Calculated properties

Q: What does r2SCAN + spin-orbit coupling give for free holes in Bi2OSSr5 in P4/mmm (remark: The undoped crystal's own electrons and holes change the coefficient by 10 μV/K or more up to 10¹⁸ per cm³ at 900 K, and the second set's often at heavier doping and lower temperature too. Those values hang on the gap, and on giving electrons and holes the same relaxation time. r2SCAN usually makes a gap too narrow. HSE06 gives these bands a gap of 0.90 eV)?
A: The Seebeck coefficient at 300 K (doping 1e+18 per cm³) is 331 μV/K, the Seebeck coefficient at 300 K (doping 1e+19 per cm³) is 155 μV/K and the Seebeck coefficient at 300 K (doping 1e+20 per cm³) is 34 μV/K.

Q: What does r2SCAN + spin-orbit coupling give for electrons in In2S in P31m (remark: The undoped crystal's own electrons and holes change the coefficient by 10 μV/K or more up to 10²⁰ per cm³ at 300 K, up to 10²⁰ at 600 K and up to 10²¹ at 900 K, and the second set's often at heavier doping and lower temperature too. Those values, of which some even have their sign reversed, hang on the overlap, and on giving electrons and holes the same relaxation time. r2SCAN can close a real gap. HSE06 gives these bands no gap)?
A: The Seebeck coefficient at 300 K (doping 1e+18 per cm³) is 53 μV/K, the Seebeck coefficient at 300 K (doping 1e+19 per cm³) is 53 μV/K, the Seebeck coefficient at 300 K (doping 1e+20 per cm³) is 44 μV/K and the Seebeck coefficient at 300 K (doping 1e+21 per cm³) is -40 μV/K.

Task: estimate the r2SCAN + spin-orbit coupling result for electrons as charge carriers in Ba3F2In2O5 in I4/mmm.
Answer: Seebeck coefficient at 300 K (doping 1e+18 per cm³) -381 μV/K, Seebeck coefficient at 300 K (doping 1e+19 per cm³) -194 μV/K and Seebeck coefficient at 300 K (doping 1e+20 per cm³) -63 μV/K

Task: estimate the r2SCAN + spin-orbit coupling result for electrons in Ba6BiP3 in P21/m (remark: The undoped crystal's own electrons and holes change the coefficient by 10 μV/K or more up to 10¹⁸ per cm³ at 600 K and up to 10¹⁹ at 900 K, and the second set's often at heavier doping and lower temperature too. Those values, of which some even have their sign reversed, hang on the gap, and on giving electrons and holes the same relaxation time. r2SCAN usually makes a gap too narrow. HSE06 gives these bands a gap of 0.78 eV).
Answer: Seebeck coefficient at 300 K (doping 1e+18 per cm³) -458 μV/K, Seebeck coefficient at 300 K (doping 1e+19 per cm³) -271 μV/K, Seebeck coefficient at 300 K (doping 1e+20 per cm³) -146 μV/K and Seebeck coefficient at 300 K (doping 1e+21 per cm³) -52 μV/K

Q: What does HSE06 + spin-orbit coupling give for electrons as charge carriers in ordered CdSe0.25S0.75 in R3m?
A: The Seebeck coefficient at 300 K (doping 1e+18 per cm³) is -258 μV/K, the Seebeck coefficient at 300 K (doping 1e+19 per cm³) is -97 μV/K and the Seebeck coefficient at 300 K (doping 1e+20 per cm³) is -25 μV/K.

Task: estimate the HSE06 + spin-orbit coupling result for free holes in strontium mercury oxide SrHgO2 in R-3m.
Answer: Seebeck coefficient at 300 K (doping 1e+18 per cm³) 578 μV/K, Seebeck coefficient at 300 K (doping 1e+19 per cm³) 382 μV/K, Seebeck coefficient at 300 K (doping 1e+20 per cm³) 206 μV/K and Seebeck coefficient at 300 K (doping 1e+21 per cm³) 107 μV/K

Q: What does HSE06 + spin-orbit coupling give for free holes in cubic pyrochlore Ge2O7Y2?
A: The Seebeck coefficient at 300 K (doping 1e+18 per cm³) is 768 μV/K, the Seebeck coefficient at 300 K (doping 1e+19 per cm³) is 569 μV/K, the Seebeck coefficient at 300 K (doping 1e+20 per cm³) is 372 μV/K and the Seebeck coefficient at 300 K (doping 1e+21 per cm³) is 181 μV/K.

Q: What does HSE06 + spin-orbit coupling give for electrons in RbNa2BO3 in Pmmn?
A: The Seebeck coefficient at 300 K (doping 1e+18 per cm³) is -395 μV/K, the Seebeck coefficient at 300 K (doping 1e+19 per cm³) is -205 μV/K and the Seebeck coefficient at 300 K (doping 1e+20 per cm³) is -64 μV/K.